DFT results

With r²SCAN+rVV10, we obtain for the hydroxylated (0001) surface of wurtzite ZnO, bearing 5.6 bridging OH per nm², after uptake of 1.8 HCl per nm² (surface area of 1.08 nm² per cell) (remark: a rebuilt layer, which a real surface needn't reach; from a provisional projection; the polar slab has an unscreened field) a mean Cl-Zn ICOHP for added chlorine bonded to 1 Zn of -1.92 eV and an average covalent bond order ICOBI between Cl and Zn for newly added Cl bonded to 1 Zn of 0.28.